DFT results

## SiO2 [No. 9]
DFT (r2SCAN) results
n for E ∥ (θ = 66° from z, φ = 0° from x): 1.462
refractive index nb (E ∥ b): 1.463
n for E ∥ (θ = 24° from z, φ = 180° from x): 1.466
expt.: refractive index = 1.47 (tridymite, at 589 nm, average over directions)

## ScBiSe3 [No. 160]
DFT (r2SCAN) results
refractive index n⊥ for polarisation normal to c: 3.418
refractive index for polarisation parallel to the c-axis: 2.854

## Ga2MgSe4 [No. 82]
DFT (r2SCAN) results
refractive index n⊥ for polarisation normal to c: 2.409
refractive index for polarisation parallel to the c-axis: 2.474

## AlBaSiH [No. 156]
DFT (r2SCAN) results
refractive index n⊥ for polarisation normal to c: 3.584
refractive index for polarisation parallel to the c-axis: 3.226

## La2SrTe4 [No. 122]
DFT (r2SCAN) results
refractive index n⊥ for polarisation normal to c: 3.055
refractive index for polarisation parallel to the c-axis: 3.030

## ZrY2CaO6 [No. 146]
DFT (r2SCAN) results
refractive index n⊥ for polarisation normal to c: 1.985
refractive index for polarisation parallel to the c-axis: 1.930

## AgScTe2 [R3m]
DFT (r2SCAN) results
refractive index n⊥ for polarisation normal to c: 3.331
refractive index for polarisation parallel to the c-axis: 3.152

## InBiBa2Se5 [No. 36]
r2SCAN and r2SCAN+rVV10 results
n (E ∥ a): 2.878
refractive index nb (E ∥ b): 2.621
refractive index for polarisation parallel to the c-axis: 2.624

## ordered Cd0.5Zn0.5Se [No. 122]
DFT (r2SCAN) results
refractive index n⊥ for polarisation normal to c: 2.554
refractive index for polarisation parallel to the c-axis: 2.534

## BPSe4 [No. 82]
DFT (r2SCAN) results
refractive index n⊥ for polarisation normal to c: 2.652
refractive index for polarisation parallel to the c-axis: 2.643

## Ga2ZnTe2Se2 [No. 1]
DFT (r2SCAN) results
n for E ∥ (θ = 90° from z, φ = −177° from x): 2.792
n for E ∥ (θ = 56° from z, φ = 93° from x): 2.799
n for E ∥ (θ = 34° from z, φ = −87° from x): 2.912

## Si2CN4 [No. 41]
DFT (r2SCAN) results
n (E ∥ a): 1.682
refractive index nb (E ∥ b): 2.084
refractive index for polarisation parallel to the c-axis: 1.689

## WNb2Ba4O12 [No. 160]
DFT (r2SCAN) results
refractive index n⊥ for polarisation normal to c: 2.187
refractive index for polarisation parallel to the c-axis: 2.059

## CaHfGe2O7 [C2]
DFT (r2SCAN) results
n for E ∥ (θ = 30° from z, φ = 180° from x): 1.816
refractive index nb (E ∥ b): 1.832
n for E ∥ (θ = 60° from z, φ = 0° from x): 1.850

## TaMgLaSrO6 [No. 7]
DFT (r2SCAN) results
n for E ∥ (θ = 21° from z, φ = 180° from x): 2.033
refractive index nb (E ∥ b): 2.036
n for E ∥ (θ = 69° from z, φ = 0° from x): 2.057

## Ga2Te5 [No. 9]
r2SCAN and r2SCAN+rVV10 results
refractive index nb (E ∥ b): 3.160
refractive index for polarisation parallel to the c-axis: 3.374
n (E ∥ a): 4.210

## Bi2MgSrBa [No. 36]
DFT (r2SCAN) results
n (E ∥ a): 3.227
refractive index nb (E ∥ b): 3.195
refractive index for polarisation parallel to the c-axis: 3.180

## ordered Sr0.75Ca0.25SnO3 [No. 6]
DFT (r2SCAN) results
refractive index nb (E ∥ b): 1.991
n for E ∥ (θ = 12° from z, φ = 180° from x): 1.994
n for E ∥ (θ = 78° from z, φ = 0° from x): 1.999

## MgSnAsP [I212121]
r2SCAN and r2SCAN+rVV10 results
n (E ∥ a): 2.941
refractive index nb (E ∥ b): 2.935
refractive index for polarisation parallel to the c-axis: 3.041

## AlMg2AgSe4 [No. 121]
DFT (r2SCAN) results
refractive index n⊥ for polarisation normal to c: 2.269
refractive index for polarisation parallel to the c-axis: 2.211

## MoO3 [Pc]
DFT (r2SCAN) results
n for E ∥ (θ = 58° from z, φ = 0° from x): 2.112
n for E ∥ (θ = 32° from z, φ = 180° from x): 2.378
refractive index nb (E ∥ b): 2.380
expt.: MoO3 (Pnma): refractive index = 2.3

## SeS2 [No. 1]
DFT (r2SCAN) results
n for E ∥ (θ = 88° from z, φ = 174° from x): 2.053
n for E ∥ (θ = 88° from z, φ = −96° from x): 2.307
n for E ∥ (θ = 3° from z, φ = 40° from x): 2.448

## Ag2La2O2TeSe [No. 99]
DFT (r2SCAN) results
refractive index n⊥ for polarisation normal to c: 2.692
refractive index for polarisation parallel to the c-axis: 2.620

## CuBSe2 [Pna21]
DFT (r2SCAN) results
n (E ∥ a): 2.947
refractive index nb (E ∥ b): 2.882
refractive index for polarisation parallel to the c-axis: 2.986

## AlGa2Ag3Se6 [No. 82]
DFT (r2SCAN) results
refractive index n⊥ for polarisation normal to c: 2.683
refractive index for polarisation parallel to the c-axis: 2.641

## LaZn2PN4 [I-42m]
DFT (r2SCAN) results
refractive index n⊥ for polarisation normal to c: 2.541
refractive index for polarisation parallel to the c-axis: 2.434

## GeO2 [No. 5]
DFT (r2SCAN) results
n for E ∥ (θ = 50° from z, φ = 0° from x): 1.611
refractive index nb (E ∥ b): 1.613
n for E ∥ (θ = 40° from z, φ = 180° from x): 1.619
expt.: GeO2 (α-quartz type, P3121): refractive index = 1.695 (in the basal plane)

## Ag(C8H6ON4S)(PF6) [No. 8]
r2SCAN and r2SCAN+rVV10 results
n for E ∥ (θ = 17° from z, φ = 0° from x): 1.626
n for E ∥ (θ = 73° from z, φ = 180° from x): 1.776
refractive index nb (E ∥ b): 1.861

## ScInAs2O8 [No. 119]
DFT (r2SCAN) results
refractive index n⊥ for polarisation normal to c: 1.890
refractive index for polarisation parallel to the c-axis: 2.030

## Cr4BiAgO14 [No. 79]
DFT (r2SCAN) results
refractive index n⊥ for polarisation normal to c: 2.266
refractive index for polarisation parallel to the c-axis: 2.062

## Ag3SF [No. 146]
DFT (r2SCAN) results
refractive index n⊥ for polarisation normal to c: 2.554
refractive index for polarisation parallel to the c-axis: 2.536

## BaP2F12 [No. 115]
DFT (r2SCAN) results
refractive index n⊥ for polarisation normal to c: 1.356
refractive index for polarisation parallel to the c-axis: 1.351